Simulation summary

With PET-OMat-S (machine-learned potential), we obtain for Fe3CoNi [Fmm2] (-3.6% biaxial strain in the (100) plane) an energy relative to the unstrained structure of 8.484 meV atom⁻¹ and an average in-plane stress (σ$_{xx}$ + σ$_{yy}$)/2 (tensile > 0) of -2.706 GPa.
Calculations on Ga [Cmce] (+2.4% biaxial strain in the (100) plane) with SevenNet-l3i5 (machine-learned potential) yield an energy relative to the unstrained structure of 2.285 meV atom⁻¹ and an average in-plane stress (σ$_{xx}$ + σ$_{yy}$)/2 (tensile > 0) of 0.686 GPa.
Calculations on KNbO3 [Pm-3m] (-2.4% uniaxial strain along [111]) with MACE-MPA-0 (machine-learned potential) yield an energy relative to the unstrained structure of 5.265 meV atom⁻¹ and a σ (uniaxial, tension positive) of -5.237 GPa.
With GGA-PBEsol, we obtain for Sn4SeTe3 [P4/mmm] (-4.5% biaxial strain in the (001) plane, other dimensions held) an energy relative to the unstrained structure of 64.81 meV atom⁻¹ and an average in-plane stress (σ$_{xx}$ + σ$_{yy}$)/2 (tensile > 0) of -8.771 GPa.
With GGA-PBE, we obtain for ordered In$_{0.5}$Al$_{0.5}$N [P3m1] (+1.5% uniaxial strain along [0001]) an energy relative to the unstrained structure of 2.192 meV atom⁻¹ and a σ (uniaxial, tension positive) of 3.813 GPa.
Calculations on ordered In$_{0.5}$Ga$_{0.5}$As$_{0.5}$Sb$_{0.5}$ [Cm] (+1% biaxial strain in the (010) plane) with GGA-PBEsol yield an energy relative to the unstrained structure of 2.068 meV atom⁻¹ and an average in-plane stress (σ$_{xx}$ + σ$_{yy}$)/2 (tensile > 0) of 1.060 GPa.
Calculations on Ti8Si5Ge3 [Pm] (+3% uniaxial strain along [010]) with MACE-MPA-0 (machine-learned potential) yield an energy relative to the unstrained structure of 4.695 meV atom⁻¹ and a σ (uniaxial, tension positive) of 3.303 GPa.
With GGA-PBE, we obtain for ordered Si$_{0.5}$Ge$_{0.5}$ [P-6m2] (+1.6% biaxial strain in the (10-10) plane) an energy relative to the unstrained structure of 5.856 meV atom⁻¹ and an average in-plane stress (σ$_{xx}$ + σ$_{yy}$)/2 (tensile > 0) of 2.573 GPa.
With PET-OMAD-S (machine-learned potential), we obtain for Al$_6$P$_5$N [P31m] (-1.2% biaxial strain in the (0001) plane) an energy relative to the unstrained structure of 3.365 meV atom⁻¹ and an average in-plane stress (σ$_{xx}$ + σ$_{yy}$)/2 (tensile > 0) of -2.502 GPa.
Calculations on ordered HfGe$_{0.5}$Si$_{0.5}$O$_4$ [I-4] (-1% biaxial strain in the (100) plane) with GGA-PBE yield an energy relative to the unstrained structure of 2.383 meV atom⁻¹ and an average in-plane stress (σ$_{xx}$ + σ$_{yy}$)/2 (tensile > 0) of -3.643 GPa.
Calculations on ZnIn2Te4 [I-4] (-0.8% biaxial strain in the (001) plane) with PET-MAD-S 1.6 (machine-learned potential) yield an energy relative to the unstrained structure of 0.596 meV atom⁻¹ and an average in-plane stress (σ$_{xx}$ + σ$_{yy}$)/2 (tensile > 0) of -0.354 GPa.
Calculations on t-HfO$_2$ (+1.5% shear strain between [100] and [001]) with SCAN yield an energy relative to the unstrained structure of -0.142 meV atom⁻¹ and a shear stress of -0.071 GPa.